Computed values

- LaZn2 [Fd-3m]: r2SCAN meta-GGA nearest neighbours (Zn–Zn) 2.81 Å, nearest neighbours (La–Zn) 3.29 Å